Crystal & Functional & Remark & Base-10 logarithm of the desorption rate constant in s⁻¹ at 200 °C & Base-10 logarithm of the desorption rate constant in s⁻¹ at 300 °C & Base-10 logarithm of the desorption rate constant in s⁻¹ at 400 °C \\
\hline
CH$_{3}$NCCH$_{2}$ on Si-terminated NiSi$_{2}$(111) & detailed balance with unit sticking on rev-vdW-DF2 & this method missed its lab check on binding energies & -3.1 & 0.7 & 3.4 \\